Computed values

| crystal | symmetry | system | functional | remark | result | observed |
|---|---|---|---|---|---|---|
| Zn2Sn2As3P | C2 | - | r2SCAN with spin–orbit coupling | The undoped crystal's own electrons and holes change the coefficient by 10 μV/K or more up to 10¹⁸ per cm³ at 600 K and up to 10¹⁹ at 900 K, and the second set's often at heavier doping and lower temperature too. Those values hang on the gap, and on giving electrons and holes the same relaxation time. r2SCAN usually makes a gap too narrow. HSE06 gives these bands a gap of 0.95 eV | undoped electrical conductivity over relaxation time along the best-conducting direction at room temperature 3.7e-05 ×10¹⁸ per Ω m s; undoped electrical conductivity over relaxation time along the best-conducting direction at 600 K 0.018 ×10¹⁸ per Ω m s; undoped electrical conductivity over relaxation time along the best-conducting direction at 900 K 0.18 ×10¹⁸ per Ω m s; relaxation-time-normalized conductivity at room temperature (undoped, second-highest principal value) 3.3e-05 ×10¹⁸ per Ω m s; relaxation-time-normalized conductivity at 600 K (undoped, second-highest principal value) 0.017 ×10¹⁸ per Ω m s; relaxation-time-normalized conductivity at 900 K (undoped, second-highest principal value) 0.17 ×10¹⁸ per Ω m s | - |
| Ni-Cu compound NiCu | P4/nmm | - | DFT-PBEsol | - | spin-resolved plasma frequency (majority channel) 4.8 eV; majority-spin electronic density of states N_↑(EF) 0.20 per eV per atom; majority-spin electron–phonon coupling constant λ 0.071; majority-spin transport electron-phonon coupling constant 0.072; plasma frequency of the minority-spin carriers 2.9 eV; Fermi-level DOS of minority-spin electrons 1.33 per eV per atom | - |
| Hg3Te2Cl2 | I213 | - | r2SCAN+rVV10 | - | formation enthalpy -0.55 eV per atom | - |
| monoclinic Cu2GeS3 | Cc | - | r2SCAN with spin–orbit coupling | The undoped crystal's own electrons and holes change the coefficient by 10 μV/K or more up to 10¹⁹ per cm³ at 600 K and up to 10¹⁹ at 900 K, and the second set's often at heavier doping and lower temperature too. Those values, of which some even have their sign reversed, hang on the gap, and on giving electrons and holes the same relaxation time. r2SCAN usually makes a gap too narrow. HSE06 gives these bands a gap of 1.20 eV | S_undoped(300 K) -409 uV/K; S_undoped(600 K) -189 uV/K; S_undoped(900 K) -102 uV/K | - |
| sodium erbium molybdenum oxide (Na5ErMo4O16) | I41/a | - | DFT-r2SCAN | - | root-mean-square displacement of Na along one axis at 298 K 0.123 angstrom; root-mean-square displacement of Er along one axis at 298 K 0.079 angstrom; root-mean-square displacement of Mo along one axis at 298 K 0.086 angstrom; root-mean-square displacement of O along one axis at 298 K 0.111 angstrom | - |
| ZrSe3 | P21/m | - | r2SCAN with spin–orbit coupling | The undoped crystal's own electrons and holes change the coefficient by 10 μV/K or more up to 10¹⁸ per cm³ at 600 K and up to 10¹⁹ at 900 K, and the second set's often at heavier doping and lower temperature too. Those values, of which some even have their sign reversed, hang on the gap, and on giving electrons and holes the same relaxation time. r2SCAN usually makes a gap too narrow. HSE06 gives these bands a gap of 0.93 eV | undoped Seebeck coefficient α at room temperature (scattering rate ∝ DOS) -28 uV/K; undoped Seebeck coefficient α at 600 K (scattering rate ∝ DOS) -143 uV/K; undoped Seebeck coefficient α at 900 K (scattering rate ∝ DOS) -160 uV/K | - |
| Cu2InAlSe4 | I-42m | at 300 K | DFT-r2SCAN | - | κL 5.7 W m-1 K-1; kL (no isotope scattering) 5.7 W m-1 K-1; phonon thermal conductivity for a grain size of 100 nm 2.2 W m-1 K-1; phonon thermal diffusivity 3.4 mm²/s; CV/V 1.69 MJ/(m³ K); heat-capacity-weighted anharmonic linewidth (% of frequency) 2.4 | - |
| AgNiF3 | Cmcm | - | r2SCAN+U | - | u_rms(Ag) along a at 298 K 0.125 angstrom; root-mean-square displacement of silver atoms along b at 298 K 0.113 angstrom; u_rms of Ag along c at 298 K 0.112 angstrom; u_rms(Ni) along a at 298 K 0.084 angstrom; root-mean-square displacement of nickel atoms along b at 298 K 0.096 angstrom; u_rms of Ni along c at 298 K 0.082 angstrom | - |
| NaNiIO6 | P312 | - | DFT-r2SCAN | - | largest thickness-shear coupling k² 1.0 %; highest transverse thin-film piezoelectric coefficient e31,f 0.35 C/m²; maximum thin-film energy harvesting figure of merit 1.4 GPa | - |
| PuBr3-type NdBr3 | - | at 600 K | r2SCAN+rVV10 | - | lattice thermal conductivity along the a axis within a single 100 nm grain 1.3 W m-1 K-1; b-axis κph within one 100 nm crystallite 0.28 W m-1 K-1; grain-interior phonon thermal conductivity parallel to c at 100 nm grain size 1.1 W m-1 K-1 | - |
| AgPS | Pnma | - | DFT-r2SCAN | - | formation enthalpy -0.16 eV per atom | - |
| AgCuZnSnTe4 | I-4 | holes | r2SCAN with spin–orbit coupling | The undoped crystal's own electrons and holes change the coefficient by 10 μV/K or more up to 10²⁰ per cm³ at 300 K, up to 10²⁰ at 600 K and up to 10²⁰ at 900 K, and the second set's often at heavier doping and lower temperature too. Those values, of which some even have their sign reversed, hang on the overlap, and on giving electrons and holes the same relaxation time. r2SCAN can close a real gap. HSE06 gives these bands a gap of 0.24 eV | (S²σ/τ)_max at room temperature 4.5 ×10¹⁰ W/(m K² s); (S²σ/τ)_max at T = 600 K 18 ×10¹⁰ W/(m K² s); (S²σ/τ)_max at T = 900 K 38 ×10¹⁰ W/(m K² s) | - |
| TiSe5 | Cmcm | - | r2SCAN with spin–orbit coupling | The undoped crystal's own electrons and holes change the coefficient by 10 μV/K or more up to 10¹⁹ per cm³ at 300 K, up to 10¹⁹ at 600 K and up to 10²⁰ at 900 K, and the second set's often at heavier doping and lower temperature too. Those values, of which some even have their sign reversed, hang on the gap, and on giving electrons and holes the same relaxation time. r2SCAN usually makes a gap too narrow. HSE06 gives these bands a gap of 0.13 eV | intrinsic carrier conc. (T = 300 K) 1.9e+18 cm⁻³; intrinsic carrier conc. (T = 600 K) 1.7e+19 cm⁻³; intrinsic carrier conc. (T = 900 K) 4.7e+19 cm⁻³ | - |
| half-Heusler MgCuBi | F-43m | - | DFT-r2SCAN | - | root-mean-square displacement of Mg along one axis at 0 K 0.064 angstrom; root-mean-square displacement of Cu along one axis at 0 K 0.048 angstrom; root-mean-square displacement of Bi along one axis at 0 K 0.033 angstrom | - |
| Al5P3Se3 | Pmm2 | - | DFT-r2SCAN | - | Raman shift Δν̃ of the most intense peak 114 cm⁻¹; Raman peak area percent (strongest line) 45; scattering efficiency of the most intense Raman band 860 ×10⁻⁹ per cm per sr; spectrally integrated Raman efficiency (all bands) 1900 ×10⁻⁹ per cm per sr; average electronic permittivity εel 6.38 | - |
| yttrium boride (YB) | Cmcm | - | r2SCAN+rVV10 | - | u_rms(Y) along a at 298 K 0.079 angstrom; root-mean-square displacement of yttrium atoms along b at 298 K 0.083 angstrom; u_rms of Y along c at 298 K 0.073 angstrom; u_rms(B) along a at 298 K 0.083 angstrom; root-mean-square displacement of boron atoms along b at 298 K 0.091 angstrom; u_rms of B along c at 298 K 0.065 angstrom | - |
| zinc manganese gallium selenide (ZnMnGa4Se8) | P-4 | - | r2SCAN+rVV10 and HSE06 | - | ωLO,max 277 cm⁻¹ | - |
| nickel zinc silicide (Ni2Zn3Si) | Fd-3m | - | DFT-r2SCAN | without LO-TO splitting | highest-frequency Γ mode without LO–TO splitting 456 cm⁻¹ | - |
| Rb2Ti6O13 | C2/m | at 300 K | DFT-r2SCAN | - | cubic-to-harmonic force ratio in percent at classical thermal displacements 14; percentage contribution of four-phonon processes to the scattering of heat-carrying phonons 7; off-diagonal contribution to lattice thermal conductivity in percent 16 | - |
| lithium phosphide (Li3P7) | P212121 | electrons in the conduction band | HSE06 with spin–orbit coupling | - | Seebeck coefficient (1e+18 cm⁻³ doping, 600 K) -722 uV/K; Seebeck coefficient (1e+19 cm⁻³ doping, 600 K) -524 uV/K; Seebeck coefficient (1e+20 cm⁻³ doping, 600 K) -328 uV/K; Seebeck coefficient (1e+21 cm⁻³ doping, 600 K) -140 uV/K | - |
| In2Se3 | Imm2 | - | r2SCAN and r2SCAN+rVV10 | - | high-frequency dielectric constant 7.04; ionic permittivity 4.93; real part of the refractive index 2.65; birefringence Δn 0.033; reflectance in the transparent region below the gap 0.205; electronic contribution to the polarizability 23.2 Å³ per formula unit | In2Se3 (phase not stated): electronic permittivity = 9.53 |
| Cu2CdSiTe2Se2 | Fmm2 | - | DFT-r2SCAN | - | slope of the VB edge energy vs. temperature at room temperature in a fixed cell 0.02 meV/K; zero-point renormalization of the valence band maximum at fixed lattice parameters 10 meV; electron–phonon renormalisation of the valence band maximum at room temperature with fixed lattice parameters 13 meV | - |
| MnRhSnO6 | P42nm | - | PBEsol+U | - | 11 component of the elastic stiffness tensor in Voigt notation 258 GPa; 12 component of the elastic stiffness tensor in Voigt notation 210 GPa; 13 component of the elastic stiffness tensor in Voigt notation 156 GPa; 33 component of the elastic stiffness tensor in Voigt notation 435 GPa; 44 component of the elastic stiffness tensor in Voigt notation 91.7 GPa; 66 component of the elastic stiffness tensor in Voigt notation 208 GPa | - |
| copper gallium tin selenide (CuGaSnSe4) | I-4 | - | r2SCAN+rVV10 and r2SCAN | - | average longitudinal optical (LO) phonon energy 26 meV | - |
| half-Heusler TaPtGa | - | at 600 K | DFT-r2SCAN | - | phonon frequency below which 50% of the heat is carried 74 cm⁻¹; phonon frequency below which 90% of the heat is carried 140 cm⁻¹ | - |
| nickel zinc germanide (Ni2Zn3Ge) | Fd-3m | - | DFT-r2SCAN | - | highest phonon energy ħω_max 38 meV | - |
| C3H4AgN3 | Pna21 | - | r2SCAN and r2SCAN+rVV10 | - | static dielectric constant κ 4.0 | - |
| Zn4MnSe4S | Imm2 | - | r2SCAN and PBEsol+U | - | ωLO,max 313 cm⁻¹ | - |
| cesium dysprosium cadmium selenide (CsDyCdSe3) | Cmcm | at 600 K | r2SCAN+rVV10 | - | median mean free path Λ of thermal energy carriers 6.2 nm; median speed of heat-carrying phonons 1.5 km/s; median lifetime of heat-carrying phonons 4.4 ps | - |
| bismuth copper selenide (BiCuSe2) | Pnma | at 300 K | r2SCAN+rVV10 | - | phonon frequency below which 50% of the heat is carried 24 cm⁻¹; phonon frequency below which 90% of the heat is carried 51 cm⁻¹ | - |
| BaAg2GeSeS3 | Cm | mobile holes (h⁺) | HSE06 with spin–orbit coupling | - | (S²σ/τ)_max at room temperature 3.2 ×10¹⁰ W/(m K² s); (S²σ/τ)_max at T = 600 K 11 ×10¹⁰ W/(m K² s); (S²σ/τ)_max at T = 900 K 21 ×10¹⁰ W/(m K² s) | - |
| copper cadmium vanadium oxide (CuCdVO4) | Cmcm | - | DFT-r2SCAN | - | convex hull distance ΔE_hull 27 meV atom⁻¹; cohesive energy 4.79 eV per atom; density ρ 5.53 g/cm^3 | - |